DFT results

1. amorphous Si3N4 functionalized with fluorine at 4.3 atoms/nm² and NH at 4.3 groups/nm², reaction N-H* + HfCp(NMe2)3 → N-Hf(C5H5)(NMe2)2* + HNMe2 (HfCp(NMe2)3 = (cyclopentadienyl)tris(dimethylamido)hafnium), 1.16 nm² cell, gas at 10 Pa: transition-state theory on optB88-vdW//r²SCAN+rVV10 (remark: not checked against measurements; its edge-sharing tetrahedra may be unusually reactive; one patch of a glass that a learned potential made; other bonds change too; the slab has a lower form) −k_B d ln k_des/d(1/T) of the gaseous product at 250 °C 0.72 eV, log10[k_des(product) (s⁻¹)] at 250 °C 12.8
2. non-crystalline InGaZnO4 with 6.9 surface OH groups per square nanometer, reaction [C6H6N]* + MoO2Cl2 → Cl* + [C6H6N]MoO2Cl at a full inhibitor layer of aniline (bound by aniline + OH* → C6H6N* + H2O; 4.3 per nm²), 1.16 nm² cell, gas at 10 Pa: transition-state theory on r²SCAN+rVV10 (remark: not checked against measurements; one patch of a glass that a learned potential made; the slab has a lower form; with estimated vibrations) −k_B d ln k_des/d(1/T) of the gaseous product at 400 °C 0.66 eV, log10(A_des / s⁻¹) for the gaseous product at 400 °C 18.0, log10[k_des(product) (s⁻¹)] at 400 °C 13.0